Task: estimate the r2SCAN meta-GGA result for an unsupported 1.13-nm-thick nanosheet with (110) faces, made of aluminum (Al) in Fm-3m ([001] transport, 8 ML slab, 300 K) (remark: not checked against measurements).
Answer: width-normalised Sharvin conductance G<sub>Sh</sub>/W 18.7 G₀/nm, G<sub>ballistic</sub>/A 1.28 ×10¹⁵ S/m², (G<sub>bal</sub>/A)/(G<sub>bal</sub>/A)_bulk 0.868 and conductivity relative to bulk at the same constant relaxation time 0.748

Task: estimate the r2SCAN meta-GGA result for the O<sub>i</sub>-O<sub>i</sub> associate in beta-gallia in C2/m (lowest-energy configuration for each charge state) (remark: not checked against measurements).
Answer: lowest eigenvalue of the elastic dipole tensor in charge state -2, with the Fermi level at the VBM (positive for lattice expansion) 8.2 eV, middle eigenvalue of the elastic dipole tensor, charge state -2, E<sub>F</sub> at the valence band maximum (positive for lattice expansion) 19.1 eV and largest elastic dipole eigenvalue at charge -2, Fermi energy at the valence-band maximum (positive if the lattice expands) 26.9 eV

Q: What does rev-vdW-DF2 give for the dissociation of adsorbed AlFI into adsorbed AlI and F on the Al/Co-terminated CoAl(110) surface?
A: The d<sub>TS</sub>(Al-F), breaking bond is 2.69 Å, the ν<sub>imag</sub> of the transition state (magnitude, slab frozen) is 135 1/cm, the q<sub>ads</sub>(TS), net Bader charge is -0.06 e and the zero-point energy contribution to the forward activation barrier is -0.02 eV.

Task: estimate the harmonic transition-state theory on RPBE//rev-vdW-DF2 result for the reaction cyclo[CH2CH2CH2CH2CH]* → cyclo[CH2CH2CH2CHCH]* + H* on Ni-terminated δ-Ni2Si(100) (axes b < a < c).
Answer: base-10 logarithm of the forward reaction rate constant in s⁻¹ at 200 °C 12.9, base-10 logarithm of the forward reaction rate constant in s⁻¹ at 300 °C 12.9, base-10 logarithm of the forward reaction rate constant in s⁻¹ at 400 °C 13.0 and lg(k<sub>rev</sub>/s⁻¹) at 300 °C, site-normalised, unit coverages 9.0

Task: estimate the ωB97M-V//ωB97X-D3(BJ) result for the gas-phase dissociation SnMe3(NEt2)⁻ → SnMe2(NEt2) + CH3⁻ (remark: not checked against measurements; the ion is at best metastable).
Answer: reaction energy for dissociation at 0 K 2.29 eV

Q: What does r²SCAN on PBEsol geometries give for W-site Co impurity at the edge dislocation (b = 1/2⟨111⟩) in tungsten (W) in Im-3m (1/2⟨111⟩(110) slip system, dislocation line along ⟨112⟩, one defect every 7.7 Å along the dislocation) (remark: this method missed its lab check)?
A: The defect–dislocation binding energy, positive for attraction is 1.48 eV.

Q: What does harmonic transition-state theory on rev-vdW-DF2 give for the reaction SiH2SiH2* → 2 SiH2* on Si-terminated Mo5Si3(110) (remark: this method missed its lab check on barriers; the saddle has no imaginary mode on a rigid slab)?
A: The base-10 logarithm of the forward reaction rate constant in s⁻¹ at 200 °C is 10.2, the base-10 logarithm of the forward reaction rate constant in s⁻¹ at 300 °C is 10.6, the base-10 logarithm of the forward reaction rate constant in s⁻¹ at 400 °C is 10.9 and the lg(k<sub>rev</sub>/s⁻¹) at 300 °C, site-normalised, unit coverages is 9.2.

Task: estimate the ωB97M-V//ωB97X-D3(BJ) result for gas-phase elimination of an atomic chlorine anion from GeClI⁻ to leave GeI (remark: not checked against measurements).
Answer: reaction energy for dissociation at 0 K 2.04 eV

Q: What does rev-vdW-DF2//r²SCAN+rVV10 give for the reaction [C6H5N]H* + Ta(NMe2)5 → [C6H5N]Ta(NMe2)4* + HNMe2 (Ta(NMe2)5 = pentakis(dimethylamido)tantalum) at a full inhibitor layer of aniline (bound by aniline → C6H6N* + ½ H2; 1.9 per nm²), less one molecule per cell, on clean (0001) facet of Ru (surface cell area 1.57 nm²) (remark: not checked against measurements)?
A: The E<sub>TS</sub> relative to the separated reactants is 0.15 eV, the activation energy from the adsorbed state is 1.22 eV, the reaction energy to the adsorbed products, relative to the separated reactants is -0.63 eV and the reaction energy from the separated reactants to the separated products is -0.77 eV.

Task: estimate the r2SCAN meta-GGA result for wurtzite GaN with 12.5% Li and 12.5% P on the cation sublattice (unstressed single-domain crystal, disorder represented by a single Ga<sub>36</sub>Li<sub>6</sub>P<sub>6</sub>N<sub>48</sub> quasirandom cell) (remark: not checked against measurements).
Answer: piezoelectric tensor element e33 0.28 C/m², piezoelectric tensor element e31 -0.31 C/m², piezoelectric tensor element e15 -0.22 C/m² and clamped-film piezoelectric coefficient e<sub>31</sub>,f -0.38 C/m²

Q: What does transition-state theory on r²SCAN+rVV10 give for the reaction N-Hf(NEtMe)3* + NH3 + NH3 → N-Hf(NH2)(NEtMe)2* + HNEtMe + NH3 (co-reactant's ligand exchange; following N-H* + Hf(NEtMe)4 → N-Hf(NEtMe)3* + HNEtMe; the grafted Hf is bonded to one NH and one NH2 of the surface) on β-Si<sub>3</sub>N<sub>4</sub>(0001) with mixed NH<sub>2</sub> (6.0 per nm²) and NH (6.0 per nm²) termination (1.50 nm² supercell) (remark: this method missed its lab check on barriers; the products lie above the transition state)?
A: The log10 k (s⁻¹) for barrier crossing from the adsorbed state, 100 °C is 1.3, the log10 k (s⁻¹) for barrier crossing from the adsorbed state, 200 °C is 3.5, the log10 k (s⁻¹) for barrier crossing from the adsorbed state, 300 °C is 4.9 and the log10 k (s⁻¹) for barrier crossing from the adsorbed state, 400 °C is 5.9.

Task: estimate the PBEsol on r²SCAN geometries result for substitutional Ru solute on the Ag site at a coherent (111) twin boundary in elemental silver (Ag) in Fm-3m (remark: not checked against measurements; this method finds another magnetic state).
Answer: segregation energy at the site closest to the fault plane (negative = bound) 0.053 eV and ΔE<sub>seg</sub> (most favorable site near the fault, negative = segregation favored) 0.030 eV

Q: What does rev-vdW-DF2 give for the dissociation of adsorbed AlI<sub>3</sub> into adsorbed AlI<sub>2</sub> and I on the Al/Sc-terminated Al<sub>3</sub>Sc(111) surface?
A: The d<sub>TS</sub>(Al-I), breaking bond is 3.14 Å, the ν<sub>imag</sub> of the transition state (magnitude, slab frozen) is 25 1/cm, the q<sub>ads</sub>(TS), net Bader charge is -0.98 e and the zero-point energy contribution to the forward activation barrier is 0.00 eV.

Task: estimate the r²SCAN+rVV10 result for one CH4 molecule in amorphous phosphosilicate with a 1:8 phosphorus-to-silicon atom ratio (represented by Si<sub>32</sub>P<sub>4</sub>O<sub>74</sub>) (at rest in the deepest energy well of a single cell, centered 2.77 Å from the closest atom of the undisturbed matrix, with a closest contact of 2.48 Å between H and O) (remark: the glass is a bond-switching model).
Answer: 13th highest guest harmonic frequency in the frozen-host approximation 180 1/cm, 14th highest guest harmonic frequency in the frozen-host approximation 140 1/cm and 15th highest guest harmonic frequency in the frozen-host approximation 100 1/cm

Q: What does B2GP-PLYP-D3(BJ)//ωB97X-D3(BJ) give for the gas-phase electron-impact dissociative ionization MoClBr + e⁻ → Br⁺ + MoCl + 2e⁻ (remark: not checked against measurements)?
A: The thermochemical threshold at 0 K is 15.06 eV.

Q: What does r²SCAN+rVV10//rev-vdW-DF2 give for SiFCH3 adsorbed on Si-terminated tetragonal WSi2(112) (remark: the same calculation in rev-vdW-DF2 missed its lab check)?
A: The formation energy relative to CH<sub>4</sub>(g), SiH<sub>4</sub>(g), HF(g) and H<sub>2</sub>(g) is -1.79 eV.